Simulation summary

HISS predicts that a nearest-neighbor Ga_Hf–V_O pair in ordered Hf₀.₅Zr₀.₅O₂ (Pc) (O site, 2 Hf + 1 Zr neighbours at a mean 2.11 Å, net moment 1 μB at charge 0 and 0 μB at charge -1) (remark: one charge is never the lowest (negative U); one vibration describes it poorly; such values missed their lab check) has a Huang–Rhys factor for lattice relaxation after the charge-state change -1 → 0, evaluated in charge state 0 of 69, an effective phonon energy ħΩ in charge state 0, along the 0/-1 configuration coordinate of 24 meV, a Huang–Rhys factor for lattice relaxation after the charge-state change 0 → -1, evaluated in charge state -1 of 77, an effective phonon energy ħΩ in charge state -1, along the 0/-1 configuration coordinate of 19 meV and an emission FWHM at 0 K for electron capture in charge state 0 of 0.44 eV.
ωB97M(2) with measured sublimation enthalpies predicts that the reaction 1/2 [RhCl(PF3)2]2(g) + 1/4 CH3OH(g) → Rh(s) + 2 PF3(g) + 1/4 CO(g) + HCl(g) (remark: the same calculation in ωB97M-V missed its lab check) has a ΔH(298 K) of reaction of 1.42 eV.